tetragonal Sr4Sb2O in I4mm, +1% uniaxial deformation along [001] by DFT-r2SCAN -> mean atomic volume 30.9 Å3/atom
MgCu4Zn in F-43m by rVV10 -> mean atomic volume 14.2 Å3/atom
monoclinic ordered Cd0.25Hg0.25Zn0.5Se in Cm, -2% uniaxial deformation along [100] by Stillinger-Weber (force field) -> mean atomic volume 25.0 Å3/atom
orthorhombic intermetallic TaMo5 in Cmmm, (001) in-plane biaxial strain of -1% by r²SCAN+SOC -> mean atomic volume 15.8 Å3/atom